Simulation summary

LAK on r2SCAN geometries predicts that an O atom (bonded to 2 In, 1 Ga and 1 Zn at 1.92 to 2.24 Å) in amorphous InGaZnO4 (cooled at 270 K/ps) (defect-free, quenched sample 7) (remark: such values missed their lab check; a learned potential made the glass) has a C_Q(¹⁷O) of 1.81 MHz.
HSE06 on r2SCAN geometries predicts that an O atom (bonded to 2 In and 1 Zn; 3.02 Å from the defect) at interstitial H (charge -1; as H on metal; nearest metals In at 1.8 Å, Zn at 2.1 Å, In at 2.6 Å, Zn at 2.8 Å and In at 3.0 Å) in non-crystalline In–Ga–Zn oxide with [In]:[Ga]:[Zn] = 4:1:1 (remark: such values missed their lab check; a learned potential made the glass; usually not the lowest form at this charge) has a C_Q(¹⁷O) of 5.59 MHz.